{"compound": "GaZr4C2P", "space_group": "P-6m2, #187", "method": "r2SCAN", "a [angstrom]": 3.407, "unit cell dimension c [angstrom]": 13.07}
{"compound": "Ti5Sb(100) surface", "space_group": "Cmmm, #65", "system": "12.0 Å slab", "method": "r2SCAN+SOC", "vacuum work function [eV]": 3.91}
{"compound": "PtV3S7Te", "space_group": "R3m, #160", "method": "SevenNet-0 (machine-learned potential)", "volume per atom [Å^3/atom]": 19.4}
{"compound": "CrLiRb2Br6(10-10) surface", "space_group": "P-3m1, #164", "system": "12.6 Å slab", "method": "r2SCAN+rVV10", "EA [eV]": 3.78}
{"compound": "SnBe2SiSb2As2", "space_group": "P1, #1", "method": "r2SCAN", "volume per atom [Å^3/atom]": 23.4}
{"compound": "CuNi3Co3", "space_group": "P63/m, #176", "system": "neutral nickel vacancy defect (VNi), pure-element reservoirs, 28-atom supercell", "method": "r2SCAN", "formation enthalpy [eV]": 1.59}
{"compound": "AlMoTa2N2", "space_group": "P4/nmm, #129", "system": "neutral nitrogen vacancy defect (VN) (next to 1 Al and 5 Ta), pure-element reservoirs, 48-atom supercell", "method": "r2SCAN", "remark": "doubtful", "formation enthalpy [eV]": 2.09}
{"compound": "Cd3ZnSe3Te", "space_group": "Cm", "method": "HISS", "computed electronic band gap [eV]": 1.67}